First-principles data

At the MACE-MPA-0 (machine-learned potential) level, Ti₃Ru₂Mg₃ [P6̄2m, No. 189] shows a lowest zone-center optical phonon frequency (negative if imaginary) of 74.28 cm^-1.